[r2SCAN+rVV10//rev-vdW-DF2] adsorbed CH3CH2CH2CH3 on W(110) (remark: the same calculation in rev-vdW-DF2 missed its lab check on binding energies): harmonic free energy of adsorption at 10 Pa (200 °C) = 0.52 eV, harmonic free energy of adsorption at 10 Pa (300 °C) = 0.76 eV, harmonic free energy of adsorption at 10 Pa (400 °C) = 0.98 eV
[r2SCAN+rVV10//rev-vdW-DF2] cyclo[CH2CH2CH2CHCH] ring on the Ru/Si termination of CsCl-type RuSi(110) (remark: the same calculation in rev-vdW-DF2 missed its lab check on binding energies): harmonic free energy of adsorption at 10 Pa (200 °C) = 0.17 eV, harmonic free energy of adsorption at 10 Pa (300 °C) = 0.44 eV, harmonic free energy of adsorption at 10 Pa (400 °C) = 0.71 eV
[RPBE//rev-vdW-DF2] adsorbed AlHF2 on Ir(111) (remark: the same calculation in rev-vdW-DF2 missed its lab check on binding energies; a bond is so stretched that an adsorbate may be little more than its pieces): harmonic free energy of adsorption at 10 Pa (200 °C) = -0.69 eV, harmonic free energy of adsorption at 10 Pa (300 °C) = -0.44 eV, harmonic free energy of adsorption at 10 Pa (400 °C) = -0.20 eV
[r2SCAN+rVV10//rev-vdW-DF2] Mo(N(CH3)2)4 adsorbed on Si-terminated tetragonal MoSi2(112) (remark: the same calculation in rev-vdW-DF2 missed its lab check on binding energies; some starts fell apart, so it may be short-lived): harmonic free energy of adsorption at 10 Pa (200 °C) = -0.30 eV, harmonic free energy of adsorption at 10 Pa (300 °C) = 0.02 eV, harmonic free energy of adsorption at 10 Pa (400 °C) = 0.33 eV
[r2SCAN+rVV10//rev-vdW-DF2] SiBr3N(CH3)2 on Si-terminated Mo5Si3(110) (remark: the same calculation in rev-vdW-DF2 missed its lab check on binding energies): harmonic free energy of adsorption at 10 Pa (200 °C) = 0.72 eV, harmonic free energy of adsorption at 10 Pa (300 °C) = 1.00 eV, harmonic free energy of adsorption at 10 Pa (400 °C) = 1.28 eV
[rev-vdW-DF2] SiH3CH2CHCH2 adsorbed on CoSi(100) exposing both Co and Si atoms (remark: this method missed its lab check on binding energies; some starts fell apart, so it may be short-lived): harmonic free energy of adsorption at 10 Pa (200 °C) = -0.79 eV, harmonic free energy of adsorption at 10 Pa (300 °C) = -0.50 eV, harmonic free energy of adsorption at 10 Pa (400 °C) = -0.21 eV
[rev-vdW-DF2] Al(CH3CH(CH2)CH3)2I on Al-terminated Al3Ti(110) (remark: this method missed its lab check on binding energies; some starts fell apart, so it may be short-lived): harmonic free energy of adsorption at 10 Pa (200 °C) = 0.01 eV, harmonic free energy of adsorption at 10 Pa (300 °C) = 0.31 eV, harmonic free energy of adsorption at 10 Pa (400 °C) = 0.61 eV
[RPBE//rev-vdW-DF2] CH2NH adsorbed on Al-terminated Al3Ta(110) (remark: the same calculation in rev-vdW-DF2 missed its lab check on binding energies): harmonic free energy of adsorption at 10 Pa (200 °C) = 0.55 eV, harmonic free energy of adsorption at 10 Pa (300 °C) = 0.82 eV, harmonic free energy of adsorption at 10 Pa (400 °C) = 1.10 eV
[optB88-vdW//rev-vdW-DF2] adsorbed PF3 on Ru(0001) (remark: the same calculation in rev-vdW-DF2 missed its lab check on binding energies): harmonic free energy of adsorption at 10 Pa (200 °C) = -0.53 eV, harmonic free energy of adsorption at 10 Pa (300 °C) = -0.28 eV, harmonic free energy of adsorption at 10 Pa (400 °C) = -0.03 eV
[r2SCAN+rVV10//rev-vdW-DF2] CH3 adsorbed on Mo/N-terminated β-Mo2N(001) (remark: the same calculation in rev-vdW-DF2 missed its lab check on binding energies): harmonic free energy of adsorption at 10 Pa (200 °C) = -0.98 eV, harmonic free energy of adsorption at 10 Pa (300 °C) = -0.74 eV, harmonic free energy of adsorption at 10 Pa (400 °C) = -0.50 eV
[rev-vdW-DF2] SiH4 adsorbed on Mo(110) (remark: this method missed its lab check on binding energies; some starts fell apart, so it may be short-lived): harmonic free energy of adsorption at 10 Pa (200 °C) = -1.36 eV, harmonic free energy of adsorption at 10 Pa (300 °C) = -1.12 eV, harmonic free energy of adsorption at 10 Pa (400 °C) = -0.89 eV
[r2SCAN+rVV10//rev-vdW-DF2] SiClF3 on Si-terminated TaSi2(10-12) (remark: the same calculation in rev-vdW-DF2 missed its lab check on binding energies): harmonic free energy of adsorption at 10 Pa (200 °C) = 0.85 eV, harmonic free energy of adsorption at 10 Pa (300 °C) = 1.08 eV, harmonic free energy of adsorption at 10 Pa (400 °C) = 1.30 eV